First-principles data

We ran bond-order (force field) on wurtzite CdTe (P63mc) (+1% biaxial strain in the (11-20) plane) and found that its energy relative to the unstrained structure is 1.334 meV/atom and its mean in-plane stress (negative in compression) is 0.625 GPa.